Computed values

Crystal & Symmetry & System & Theory & Remark & Result \\
\hline
Ba3In2As3P & #5 & at a pressure of 1 GPa & HSE06 & - & theoretical minimum direct energy gap 1.538 eV \\
NbRuAs & #216 & - & LDA & - & average volume per atom 16.7 Å³ per atom \\
In3Al2P3As2 & #160 & - & PBE0 & - & theoretical minimum direct energy gap 2.108 eV \\
La2CoRh2Ni & #12 & uniaxially strained by -0.8% along [010] & PBEsol & - & frequency of the lowest Γ-point optical mode (negative values denote imaginary frequencies) 86.02 cm-1 \\
Hf4Se4Te3S & #156 & - & HSE06+D3(BJ) & - & theoretical energy gap 0.47 eV \\
CoNi3 & #166 & - & PBEsol & - & formation energy from the elements 0.00 eV per atom \\
ordered MgSe0.5Te0.5 & #166 & (0001) plane strained biaxially by -2.4% & r²SCAN & - & (0001) out-of-plane strain 1.332 % \\
HfZr3O8 & C222 & - & r²SCAN & - & electron effective mass 0.66 m_e \\
C3Si2 & #44 & - & PBEsol & - & density of states within about 0.2 eV of the Fermi energy 0.128 states/eV per atom \\
K2NiF4-type Ca2SiO4 & - & - & r²SCAN+D3(BJ) & - & theoretical minimum direct energy gap 5.717 eV \\
Mg2Si & #189 & - & r²SCAN & - & basal-plane ρ_e-ph at room temperature 69.59 μΩ·cm; e-ph resistivity at room temperature (I ∥ c) 24.79 μΩ·cm; e-ph coupling constant 0.403; 300 K electron mean free path 8.628 nm \\
Mg4Bi & #164 & - & PET-OMat-S (machine-learned potential) & - & average volume per atom 25.4 Å³ per atom \\
Ba3P2O2Se6 & #164 & - & r²SCAN & - & average volume per atom 28.2 Å³ per atom \\
ScHf4Cu & #123 & - & vdW-DF2 & doubtful: it includes the strain energy of another functional's geometry & formation energy from the elements -0.03 eV per atom \\
WV2C2Si & #194 & - & HSE06 & - & elastic constant C33 313.3 GPa; elastic constant C44 180.6 GPa; polycrystalline Poisson's ratio ν (Hill average) 0.294; polycrystalline longitudinal elastic wave velocity v_l 7.043 km/s; transverse wave speed c_T in a polycrystalline solid 3.805 km/s; Debye characteristic temperature from elastic data 571.1 K \\
Ga4AlSb4As & Imm2 & - & PET-OMat-S (machine-learned potential) & - & K_0 47 GPa \\